{"formula": "Ti4Re3Ni", "sg": "Im-3m", "xc": "r²SCAN", "calculated band gap [eV]": 0.00}
{"formula": "rhombohedral GaLu3O6", "sg": "R-3", "xc": "HSE", "calculated band gap [eV]": 5.63}
{"formula": "ZrTaO4", "sg": "C2/m", "xc": "HSE", "calculated band gap [eV]": 1.12}
{"formula": "rhombohedral OPYZn", "sg": "R-3m", "xc": "HSE", "calculated band gap [eV]": 2.06}
{"formula": "rhombohedral silicon monotelluride", "sg": "R3m", "experiment": "SiTe (amorphous): optical gap 1.24 eV (mobility edge to mobility edge transition, pump-probe reflectivity)", "xc": "HSE", "calculated band gap [eV]": 0.17}
{"formula": "tetragonal AgCa2GaTe4", "sg": "I-42m", "xc": "HSE06 with spin-orbit coupling", "calculated band gap [eV]": 1.93}
{"formula": "ZnIn2SeS3", "sg": "P1", "xc": "HSE", "calculated band gap [eV]": 2.35}
{"formula": "monoclinic K2Sb3Te6", "sg": "C2/m", "xc": "r2SCAN+rVV10", "calculated band gap [eV]": 0.00}